{"compound": "ZrSiO4 (amorphous)", "system": "reaction Si-O + NH3 → Si-NH2 + H-O of one molecule with one Si-O bond, attack at Si with 4 O nearest neighbors, breaking a typical 1.64 Å bond to O, which has 1 Si and 2 Zr neighbors and bond angles of 113° and 132° with that bond", "method": "PBE0-D3(BJ) on r²SCAN+rVV10 geometries", "remark": "the same calculation in r2SCAN+rVV10 missed its lab check on reaction energies; a learned potential made the glass; other bonds change too; the search is unsure in glasses with a metal", "ΔE_r with respect to the isolated gas molecule and the empty glass host (exothermic if < 0) [eV]": 1.01}
{"compound": "the reaction Ir(CH2CHCHCH2)* → Ir* + CH2CHCHCH2* on Ir(100)", "method": "optB88-vdW//rev-vdW-DF2", "remark": "this method puts whole depositions too far uphill", "reaction energy with each species adsorbed separately [eV]": -0.07}
{"compound": "I transfer from adsorbed SiI4 to the Mo/Si-terminated tetragonal MoSi2(110) surface to give SiI3* and I*", "method": "r²SCAN+rVV10//rev-vdW-DF2", "remark": "not checked against measurements", "reaction energy with each species adsorbed separately [eV]": -0.88}
{"compound": "organosilicate glass (SiCOH) with CH3/Si = 1 (Si22C22O33H66 model)", "system": "reaction Si-CH3 + H2S → Si-SH + CH4 of one molecule with one Si-CH3 bond, single site chosen for a low-energy transition state: bond length 1.85 Å, Si under attack with 2 O and 2 C neighbors, departing C with 3 H and 1 Si neighbors and angles to the bond of 111°, 111° and 113°", "method": "r²SCAN on r²SCAN+rVV10 geometries", "remark": "the same calculation in r2SCAN+rVV10 missed its lab check on reaction energies; the glass is a bond-switching model", "E_products − E_reactants (free molecule and empty glass as reactants, byproduct removed to the gas phase) [eV]": -0.67}
{"compound": "CHOH* fragmentation step giving CH* + OH* on an Rh(100) slab", "method": "optB88-vdW//rev-vdW-DF2", "remark": "not checked against measurements", "reaction energy with each species adsorbed separately [eV]": -0.88}
{"compound": "bond-breaking step that turns adsorbed SiCl2 into adsorbed SiCl plus chlorine adatom on Co/Si-terminated CoSi2(110)", "method": "r²SCAN+rVV10//rev-vdW-DF2", "remark": "not checked against measurements", "reaction energy with each species adsorbed separately [eV]": -0.70}
{"compound": "the reaction CH3* → CH2* + H* on Ni-terminated δ-Ni2Si(100) (axes b < a < c) precovered with 7.6 CH3 per nm²", "system": "1.05 nm² cell", "method": "rev-vdW-DF2", "remark": "not checked against measurements; the layer rearranges into a higher form than its reference, and a lower one may exist; the search may have missed a lower arrangement of the layer", "reaction energy with each species adsorbed separately [eV]": 0.29}
{"compound": "the reaction AlH(Me-amd)* → AlH* + Me-amd* on Al-terminated NiAl(100)", "system": "Me-amd: N,N'-dimethylacetamidinate", "method": "r²SCAN+rVV10//rev-vdW-DF2", "remark": "this method puts whole depositions too far uphill", "reaction energy with each species adsorbed separately [eV]": -0.18}